Calculated properties

According to binary-encounter-Bethe (BEB) theory on G0W0 levels//ωB97X-D3(BJ), gaseous Mo(SiMe3)F5 (name: pentafluoro(trimethylsilyl)molybdenum) (remark: not checked against measurements) has a maximum total electron-impact ionization cross section of 22.2 Å² and a peak position of the electron-impact ionization cross section of 92 eV.
According to binary-encounter-Bethe (BEB) theory on Hartree-Fock orbitals with an ωB97M-V threshold, gaseous GeClBr (name: bromochlorogermylene) (remark: this method missed its lab check) has a maximum total electron-impact ionization cross section of 10.5 Å².
According to binary-encounter-Bethe (BEB) theory on Hartree-Fock orbitals with an ωB97M-V threshold, gaseous GaBr3(CO) (name: tribromo(carbonyl)gallium) (remark: this method missed its lab check) has a maximum total electron-impact ionization cross section of 16.2 Å².